DFT results

r2SCAN meta-GGA predicts that Ba$_7$SrRu$_{16}$O$_{48}$ [#162] has a net moment of 0.00 μB per atom.
HSE06+D3 gives ordered Ga$_{0.5}$Al$_{0.5}$Sb [#160] a net moment of 0.00 μB per atom.
r2SCAN+rVV10 predicts that Zn2P2Se6 [C2/m] has a net moment of 0.00 μB per atom.
r2SCAN meta-GGA predicts that Ba5Ir2 [C2/c] has a net moment of 0.00 μB per atom.
r2SCAN meta-GGA predicts that LuWN$_3$ [#161] has a net moment of 0.00 μB per atom.
r2SCAN meta-GGA predicts that CdZn$_4$Se$_4$S [#44] has a net moment of 0.00 μB per atom.
r2SCAN+rVV10 gives TaBSe [#63] a net moment of 0.00 μB per atom.
r2SCAN meta-GGA predicts that cubic Laves phase NpNi$_2$ has a net moment of 0.00 μB per atom. In the lab, NpNi2 (Fd-3m) shows a saturation moment per atom of 0.333 μB (cubic Laves phase (MgCu2 type), magnetization).
r2SCAN+rVV10 predicts that RbScBr$_3$ [#194] has a net moment of 0.00 μB per atom.
r2SCAN meta-GGA gives Cu6ZnGe [Pmm2] a net moment of 0.00 μB per atom.
r2SCAN+rVV10 predicts that CoAl$_{15}$Sb$_{12}$As$_4$ [#160] has a net moment of 0.06 μB per atom.
r2SCAN meta-GGA gives Ni$_6$AlSi [#225] a net moment of 0.15 μB per atom.
r2SCAN meta-GGA gives BaSr3Bi2O [I4mm] a net moment of 0.00 μB per atom.
HSE06+D3 gives CdAl$_4$As$_4$Se [#82] a net moment of 0.00 μB per atom.
revTPSS gives Ti$_4$MoC$_5$ [#166] a net moment of 0.00 μB per atom.
r2SCAN+rVV10 gives Ag$_{24}$PtP$_7$Te$_{32}$ [#1] a net moment of 0.00 μB per atom.
B3LYP predicts that Si$_{28}$BC$_3$ [#217] has a net moment of 0.00 μB per atom.
r2SCAN meta-GGA predicts that CuGePSe [#160] has a net moment of 0.00 μB per atom.
HSE06 hybrid DFT predicts that Ca$_4$SnN$_4$ [#2] has a net moment of 0.00 μB per atom.
r2SCAN+rVV10 predicts that AgIn3P2Te2 [P-4m2] has a net moment of 0.00 μB per atom.
r2SCAN meta-GGA gives Ho$_4$Ge$_5$Si$_2$ [#10] (remark: 4f moments left out) a net moment of 0.00 μB per atom.
HSE06 hybrid DFT gives Bi$_4$Zr$_3$O$_{12}$ [#37] a net moment of 0.00 μB per atom.
r2SCAN+rVV10 gives YIr$_2$Si [#194] a net moment of 0.00 μB per atom.
r2SCAN meta-GGA gives Hf2SnP [P63/mmc] a net moment of 0.00 μB per atom.
r2SCAN meta-GGA predicts that LiIrO$_3$ [#161] has a net moment of 0.00 μB per atom.
r2SCAN meta-GGA predicts that Sc$_2$SiTe [#141] has a net moment of 0.00 μB per atom.
r2SCAN+rVV10 gives Na$_2$CdSnS$_4$ [#121] a net moment of 0.00 μB per atom.
r2SCAN+rVV10 predicts that MgAlAsTe [#160] has a net moment of 0.00 μB per atom.
r2SCAN+U gives Ba$_{15}$Cu$_8$ScO$_{24}$ [#1] (remark: the magnetic order is undecided) a net moment of 0.02 μB per atom.
r2SCAN meta-GGA predicts that Mg$_2$Ag$_5$Sn [#123] has a net moment of 0.00 μB per atom.
r2SCAN+D4 predicts that Li$_4$OI$_2$ [#139] has a net moment of 0.00 μB per atom.
r2SCAN meta-GGA predicts that NdGaTe$_2$ [#166] (remark: 4f moments left out) has a net moment of 0.00 μB per atom.